First-principles data

[PBEsol] MnFe [P-6m2], Al_{Fe}, 1 in 18: mean density of states in a window of roughly ±0.4 eV centred on EF = 1.186 states/eV per atom
[r2SCAN] Rh5NiAl4 [P4/mmm], neutral Vac_{Rh} (site 1 of 3), 40-atom cell: mean density of states in a window of roughly ±0.4 eV centred on EF = 0.426 states/eV per atom, spin polarization P close to the Fermi level = -37.83 %, total spin magnetic moment of the cell = 7.182 μB, largest atomic spin magnetic moment = 1.117 μB